Simulation summary

Formula & Space group & Method & Result \\
\hline
LaAlS$_{3}$ & P2$_{1}$/c & r2SCAN+SOC & valence spin splitting 0.00 meV; valence spin splitting coefficient α 0.00 eV Å; conduction spin splitting 0.00 meV; conduction spin splitting coefficient α 0.00 eV Å \\
LaNiIr & C2/m & r²SCAN & unscreened plasma energy of free electrons 2.90 eV; least unscreened plasma energy over polarisations 2.02 eV; lowest plasmon 11.54 eV; sunlight absorbed by an opaque piece 41 %; daylight through a 10 nm film 18 %; width of hyperbolic range 0.00 eV \\
beta-In(IO$_{3}$)$_{3}$ & - & GW (G0W0@r2SCAN) & theoretical band gap 5.2 eV \\
Fr2SiSe4 & C2/m & r2SCAN+rVV10 & volume 36 Å³/atom \\
NiAuTe$_{2}$ & R$\bar{3}$m & r2SCAN+rVV10 & volume 25 Å³/atom \\
CdIr2Se4 & Fd-3m & r²SCAN & theoretical least direct gap 1.01 eV; theoretical band gap with spin-orbit coupling 0.92 eV \\
Ca3Ag8In & R3m & r²SCAN & interband ε2 (0.5 eV) 125; interband ε2 (0.75 eV) 73; interband ε2 (1 eV) 39; interband ε2 (1.25 eV) 24; interband ε2 (1.5 eV) 17; interband ε2 (2 eV) 9.3 \\
LaRhCuSn$_{2}$ & P2$_{1}$/m & r²SCAN & states at the Fermi level 0.49 per eV per atom \\
BaCoPuO$_{6}$ & P$\bar{3}$1c & r2SCAN+U shifted to the HSE06 gap & theoretical onset above band gap 0.18 eV; onset of direct absorption at 10 per μm 2.96 eV; direct absorption at 589 nm 0.00 per μm; efficiency of an ideal solar cell 0.5 μm thick by direct absorption 9.5 % \\
SrMg$_{2}$(AsO$_{4}$)$_{2}$ & P$\bar{1}$ & HSE06 & theoretical least direct gap 5.67 eV; theoretical band gap with spin-orbit coupling 5.66 eV \\
Ba$_{2}$Pd$_{4}$PtSn$_{3}$ & P$\bar{4}$m2 & r²SCAN & interband ε2 (3 eV) 6.3; interband ε2 (5 eV) 5.3 \\
PbMg$_{2}$Cl$_{6}$ & P$\bar{3}$1m & r2SCAN+rVV10 & mean electron mass 1.10 m_e \\
Ca$_{2}$IrAuN & P4/mmm & r²SCAN & volume 19 Å³/atom \\
Li$_{6}$Mg$_{3}$Tl & P2$_{1}$/m & r²SCAN & states at Fermi level with spin-orbit coupling 0.35 per eV per atom \\
Y2Pt4AgGa3 & P-4m2 & r²SCAN & electrons per atom (filled shells, Y 4d) 1.9; band centre from the Fermi level (filled shells, Y 4d) -2.96 eV; electrons per atom (filled shells, Pt 5d) 9.0; band centre from the Fermi level (filled shells, Pt 5d) -3.67 eV; electrons per atom (filled shells, Ag 4d) 9.7; band centre from the Fermi level (filled shells, Ag 4d) -5.11 eV \\
Ge2VO6 & C2/c & r2SCAN+U & gap slope with pressure 0.1 meV/GPa; theoretical gap slope with log volume -0.01 eV; theoretical least direct gap slope with log volume -0.99 eV; log moment slope with log volume 0.33; hydrostatic bulk modulus 91.2 GPa \\
NaTl$_{2}$InBr$_{4}$ & P2/m & HSE06 & theoretical band gap 1.9 eV \\
MnAu$_{7}$ & I4/mmm & r²SCAN & net moment 0.6 μB/atom \\
BaFe$_{4}$Ti$_{2}$O$_{11}$ & C2/c & r2SCAN+U & electrons per atom (filled shells, Ba 5p) 5.9; band centre from the valence band top (filled shells, Ba 5p) -10.74 eV; electrons per atom (filled shells, Fe 3d) 5.6; band centre from the valence band top (filled shells, Fe 3d) -5.82 eV; electrons per atom (filled shells, Ti 3d) 1.9; band centre from the valence band top (filled shells, Ti 3d) -3.60 eV \\
Ba$_{2}$Au$_{6}$InSi & R$\bar{3}$m & r²SCAN & unscreened plasma energy of free electrons 3.94 eV; least unscreened plasma energy over polarisations 3.27 eV; lowest plasmon 9.20 eV; plasmonic quality −ε1/ε2 at 633 nm 0.61; sunlight absorbed by an opaque piece 38 %; daylight through a 10 nm film 36 % \\
La$_{4}$Pd$_{5}$Cu$_{2}$ & P2/m & r²SCAN & absorption of a small sphere in water (400 to 700 nm) 16 μm²/μm³; absorption of a small sphere in water (700 to 1350 nm) 7.3 μm²/μm³ \\
MgNiCo$_{3}$O$_{8}$ & R$\bar{3}$m & HSE06 & theoretical band gap 2.0 eV \\
Fe$_{5}$Ir & Cmmm & r²SCAN & states at Fermi level with spin-orbit coupling 0.58 per eV per atom; cohesive energy with spin-orbit coupling 5.01 eV/atom \\
LaAg$_{4}$Al$_{2}$ & I4/mmm & r²SCAN & electrons per atom (filled shells, La 5d) 2.4; band centre from the Fermi level (filled shells, La 5d) -2.56 eV; electrons per atom (filled shells, La 4f) 0.2; band centre from the Fermi level (filled shells, La 4f) -2.57 eV; electrons per atom (filled shells, Ag 4d) 9.7; band centre from the Fermi level (filled shells, Ag 4d) -5.39 eV \\